Within LDA, ordered MgSe$_{0.75}$S$_{0.25}$ (P6$_3$mc) (remark: doubtful: it includes the strain energy of another functional's geometry) is found to have a ΔH$_{mix}$ relative to MgSe (P63mc) and MgS (P63mc) of 2.853 meV/atom.